Calculated properties

Crystal, Symmetry, Case, Method, Remark, Result
scandium–iodine neutral-atom pair in isolation, -, "lowest electronic state found, classical scattering by the repulsive part of the potential, by centre-of-mass energy", scalar-relativistic LDA, not checked against measurements, transport cross section at 100 eV 4.89 Å²; transport cross section at 300 eV 2.92 Å²; transport cross section at 1000 eV 1.47 Å²; transport cross section at 3000 eV 0.740 Å²
TaSi2, P6222, "S on Si's site at the stacking fault on (0001), with a shift of 1/6[2-1-10]", RPBE on r2SCAN geometries, not checked against measurements, "E_seg at the site nearest the fault plane, negative for binding -0.260 eV; ΔE_seg (most favorable site near the fault, negative = segregation favored) -0.460 eV"
elementary step C₂H₅* → C₂H₄* + H* on the Si-terminated (210) surface of TiSi (cell with b < c < a), -, -, r2SCAN+rVV10//rev-vdW-DF2, not checked against measurements, reaction energy with each species adsorbed separately 0.32 eV
N/RuAl(100) (Al-terminated surface), -, "1.4 N atoms/nm², most stable site", BEEF-vdW on rescaled rev-vdW-DF2 geometries, the same calculation in rev-vdW-DF2 missed its lab check on pure metals, nitrogen adsorption energy ΔE_ads referenced to NH₃(g) − 3/2 H₂(g) (negative values are exothermic) 0.32 eV
W(110) (clean surface), -, "reaction [S]* + SiH2(NEt2)2 → NEt2* + [S]SiH2(NEt2) (SiH2(NEt2)2 = bis(diethylamino)silane) at a full inhibitor layer of butanethiol (bound by BuSH → C4H9* + S* + ½ H2; 2.7 per nm²), 1.48 nm² cell, gas at 10 Pa", transition-state theory on r2SCAN+rVV10, "not checked against measurements; from a constrained structure, not a true saddle; with estimated vibrations", "log10 of the pre-exponential factor for the reaction from the adsorbed state in s⁻¹ at 250 °C 11.3; common logarithm of the forward reaction rate coefficient (per second, from the adsorbed state) at 250 °C -19.6"
CHC adsorbed on the Ni (111) facet, -, -, r2SCAN+rVV10//rev-vdW-DF2, the same calculation in rev-vdW-DF2 missed its lab check, "E_f (vs. CH₄(g), H₂(g)) 2.81 eV"
amorphous In-Ga-Zn oxide (In:Ga:Zn = 4:2:3), -, "In atom (bonded to 5 O; 3.20 Å from the defect) at interstitial H (charge -1; as H on metal; nearest metals In at 1.9 Å, In at 1.9 Å, Ga at 2.8 Å, Ga at 2.9 Å and In at 3.2 Å)", r2SCAN, "such values missed their lab check, which had only other elements; a learned potential made the glass; usually not the lowest form at this charge", nuclear quadrupole interaction constant C_Q(¹¹⁵In) 200 MHz; EFG asymmetry parameter η 0.77
N1 Ta2, "P-31m, #162", Mn(Ta) defect, r2SCAN, -, "net Bader charge of manganese 0.67 e; Mn site moment, m(Mn) 3.58 μB; trace of the relaxation volume tensor -1.8 Å^3; closest Mn-N contact 2.19 Å"
amorphous Al₂O₃ film surface with an areal OH density of 7.2/nm², -, "MoO2Cl2 adsorbed on a full inhibitor layer of CF3C2H4SH (bound by CF3C2H4SH + OH* → C3H4SF3* + H2O; 2.7 per nm²), 1.11 nm² cell", r2SCAN+rVV10, one patch of a glass that a learned potential made; the slab has a lower form, "minimum O(molecule)–H(surface) distance 1.91 Å; minimum Cl(molecule)–H(surface) distance 2.18 Å; d_min(Mo_molecule–S_inhibitor) 2.46 Å; z(Mo, precursor) − z(top heavy atom, undisturbed layer) -2.9 Å; net Bader charge of the adsorbed molecule -0.36 e"
a-In–Ga–Zn–O with cation ratio In:Ga:Zn = 1:1:2, -, "O atom (bonded to 2 In and 2 Zn; 3.17 Å from the defect) at an O vacancy holding two H (charge 0; as two H on metals; the missing O was bonded to 1 In, 1 Ga and 2 Zn; nearest metals In at 1.9 Å, Zn at 2.4 Å, Zn at 2.4 Å, Ga at 2.7 Å and Zn at 3.4 Å)", HSE06 on r2SCAN geometries, such values missed their lab check; a learned potential made the glass; includes a lasting rearrangement of the glass, nuclear quadrupole coupling constant C_Q of ¹⁷O -3.10 MHz
C at the Σ7 symmetric tilt GB with (321) boundary plane and [-111] rotation axis in fcc Rh, -, one solute atom per 0.81 nm², r2SCAN, only its sign was checked against measurements; the host has moments that may be an artifact, "ΔW_sep per solute atom (Rice-Wang), solute at the most stable site of either fracture surface, negative for embrittlement -0.67 eV; change in work of separation per unit area (solute at its most stable site on either fracture surface) -0.13 J/m^2"
unsupported 8-cation-layer (111) slab cleaved from ferroelectric o-Hf₀.₅Zr₀.₅O₂ (Pca21), -, "polar axis c, Hf and Zr in alternate planes, with 4 × (O replaced by 2 F) on each face per 45 Å² cell", r2SCAN+rVV10, not checked against measurements, ECoN in cation layer 7 (numbered from the positive face of the polarization) 6.3; ECoN in cation layer 8 (numbered from the positive face of the polarization) 6.5
Si vacancy near the interface of SiO2 on Si(001) under 1.5% biaxial tension, -, "2.1 Å into the Si from interface 1, at a site bonded to 4 Si, Fermi level at the VBM of Si, against Si", HSE06, one site in one model; the defect moves or rebonds away from this site; includes a wider rearrangement of the stack; a lower state of another sort isn't counted; not checked against measurements, ΔHf (q = -2) 4.25 eV
ZnCl₂ adsorbed on the Ru (0001) facet, -, -, r2SCAN+rVV10//rev-vdW-DF2, "the same calculation in rev-vdW-DF2 missed its lab check; some starts fell apart, so it may be short-lived", "adsorption energy E_ads (negative = bound) -2.26 eV; formation energy relative to Zn(s), HCl(g) and H₂(g) -2.99 eV"
"Si0.5Ge0.5(100)-(2×1), with one H on each dimer atom", -, "etch step (*Si)2SiH2 + H(g) → (*Si)SiH3 + *Si• (H• breaking the Si-Si back bond; once the site has reacted with 1 H2), at a site with one Si that starts bonded to H at 1.49, H at 1.49, Si at 2.35 and Si at 2.35 Å, whose 2.35 Å bond breaks, 1.22 nm² cell", rev-vdW-DF2//r2SCAN+rVV10, not checked against measurements; one random arrangement of the alloy, energy of reaction (infinitely separated reactants to product) -1.17 eV
gaseous HfF3(NH3), -, name: amminetrifluorohafnium, ωB97X-D3(BJ), -, ZPE 1.191 eV; lowest vibrational frequency in the harmonic approximation 71 cm-1; largest harmonic wavenumber 3620 cm-1
Be-Hf co-doped wurtzite AlN with 4.17% Be and 4.17% Hf on the cation sites, -, "stress-free, one quasi-random Al44Be2Hf2N48 cell", r2SCAN+rVV10, -, c-axis longitudinal speed of sound under open-circuit conditions 10.20 km s⁻¹
amorphous Ta2O5, -, "one He atom, at one cell's bottleneck, in a ring of 7 Ta and 7 O atoms, centred 1.73 Å from the nearest atom of the undisturbed glass, closest contact He to O 2.09 Å", r2SCAN+rVV10, a learned potential made the glass, "site-to-site jump distance across the barrier 3.8 Å; maximum net displacement of a glass atom in the jump over the barrier 0.2 Å; migration energy Em for that individual jump from its shallower side, computed with coarser settings 0.14 eV; hopping barrier for that one jump from its deeper minimum, using coarser settings 0.73 eV"
Ga1 In1 O4 Zn1, "R3m, #160", "H(O) defect, ordered model, (1 Ga + 3 Zn)-coordinated O site, charge +1, no free-carrier scattering, 1e20 defects/cm³, 300 K, relaxation-time approximation", HSE06 (partly with r2SCAN force constants) + T-matrix and Boltzmann transport, "the same calculation in r2SCAN missed its lab check on dopants that give free carriers; the defect's scattering is probably a little low; the real, disordered material conducts heat much less well", upper cutoff frequency for 50% of the cumulative phonon thermal conductivity 1.5 THz; phonon mean free path (MFP) at which cumulative κ reaches 50% of the total 250 nm
gas-phase reaction WCl5(NEtMe) → WCl5 + NEtMe, -, -, ωB97M-V//PBE0-D3(BJ), "not checked against measurements; unsure, as CCSD(T) disagrees; spin-orbit coupling is treated only roughly", "bond dissociation enthalpy (BDE) at 298 K 182.1 kJ/mol; reaction Gibbs energy, ΔrG, at T = 298 K and p = 1 bar 123 kJ/mol; reaction Gibbs energy, ΔrG, at T = 500 K and p = 1 bar 83 kJ/mol; reaction Gibbs energy, ΔrG, at T = 700 K and p = 1 bar 45 kJ/mol"
gaseous SiH(OMe)2, -, name: hydridodimethoxosilicon, PBE0-D3(BJ)//ωB97X-D3(BJ), not checked against measurements, ionization energy without geometry relaxation 7.74 eV; first adiabatic ionization energy 6.45 eV; vertical electron affinity EA_v 0.31 eV; adiabatic electron affinity (EA_a) 1.17 eV; anion vertical detachment energy 1.87 eV
unsupported 5-cation-layer (111) slab cleaved from ferroelectric o-HfO₂ (Pca21), -, "polar axis c, with 1 × (F⁻ added on the positive face and H⁺ added on the negative face) per 45 Å² cell", r2SCAN+rVV10, not checked against measurements, mean bond length of oxygen with 4 cation neighbours on the positively polarised face 2.17 Å; average Bader charge of O_4c on the P+ surface -1.35 e
gaseous POCl3⁻, -, "doublet, anion of: phosphoryl chloride", ωB97X-D3(BJ), -, widest angle at phosphorus between P–Cl and P–O bonds 110 deg
anatase (TiO₂), -, Ir(Ti) defect, HSE06, "spin-orbit coupling matters here, and is left out; less sure for a partly filled d or f shell; the host's gap is unsure", charge-state transition level (4+/3+) referenced to the VBM 0.50 eV; charge-state transition level (4+/3+) under the CBM 3.19 eV; charge-state transition level (3+/2+) referenced to the VBM 0.77 eV; charge-state transition level (3+/2+) under the CBM 2.91 eV; charge-state transition level (2+/+) referenced to the VBM 1.67 eV; charge-state transition level (2+/+) under the CBM 2.02 eV
gas-phase reaction LuF3 → LuF2 + F, -, -, ωB97M-V//PBE0-D3(BJ), not checked against measurements, "bond dissociation enthalpy (BDE) at 298 K 627.8 kJ/mol; reaction Gibbs energy, ΔrG, at T = 298 K and p = 1 bar 589 kJ/mol; reaction Gibbs energy, ΔrG, at T = 500 K and p = 1 bar 561 kJ/mol; reaction Gibbs energy, ΔrG, at T = 700 K and p = 1 bar 533 kJ/mol"
gas-phase dissociative electron attachment e⁻ + SH(NEtMe) → SH⁻ + NEtMe, -, -, ωB97M-V//ωB97X-D3(BJ), not checked against measurements, thermochemical threshold at 0 K 0.24 eV
"fcc Al(111) with a Cl coverage of 3.6 atoms/nm², randomly deposited and annealed", -, "mean of 2 samples, 111 Å² surface cell", r2SCAN + Boltzmann transport, this method missed its lab check, "complement of the specularity parameter, 1 - p (0 for specular scattering) 0.630; surface-scattering contribution to the resistivity–thickness product per surface, thick-film limit 5.97 μΩ cm nm"
interstitial O in a TaN(001)/m-HfO₂(001)/TaN(001) stack, -, "1.9 Å from the electrode's outer plane at interface 1, 7.5×10¹³ per cm²", HSE06, one site in one model; the defect moves or rebonds away from this site, Bader electrons gained by the electrode from the defect 0.00; atoms-in-molecules (AIM) net charge on the oxygen atom -1.33 e
the reaction CCCHCCC* → CCHCC* + C2* on Al/Ir-terminated IrAl(110), -, -, r2SCAN+rVV10//rev-vdW-DF2, not checked against measurements, reaction energy with each species adsorbed separately -0.07 eV
diffusion of the Al self-interstitial in bulk Al3Sc, -, -, r2SCAN, this method missed its lab check, migration energy barrier 0.07 eV
zinc–bromine neutral-atom pair in isolation, -, "lowest electronic state found, head-on collision, by centre-of-mass energy", scalar-relativistic Hartree-Fock, not checked against measurements, classical turning point at 1 eV 1.826 Å; classical turning point at 3 eV 1.719 Å; classical turning point at 10 eV 1.526 Å; classical turning point at 30 eV 1.293 Å; classical turning point at 100 eV 1.021 Å; classical turning point at 300 eV 0.804 Å
gas-phase reaction In(CH2SiMe3)Cl2 → InCl2 + CH2SiMe3, -, -, a collision-limit estimate on r2SCAN-D4//PBE0-D3(BJ), not checked against measurements, "maximum possible log10 k∞ at 200 °C, k∞ in s⁻¹ -7.1; maximum possible log10 k∞ at 300 °C, k∞ in s⁻¹ -2.3; maximum possible log10 k∞ at 400 °C, k∞ in s⁻¹ 1.0"